Simulation summary

At the DFT (PBE) level, spinel ZnIn2O4 (Fd-3m) (+1% biaxial strain in the (001) plane) shows an energy relative to the unstrained structure of 1.380 meV per atom and an average of the two in-plane principal stresses (tension taken as positive) of 1.809 GPa.
At the PET-OMAD-S (machine-learned potential) level, AuCuSn2 (P-3m1) (+1.5% uniaxial strain along [1-100]) shows an energy relative to the unstrained structure of 0.837 meV per atom and a uniaxial normal stress (compression negative) of 0.889 GPa.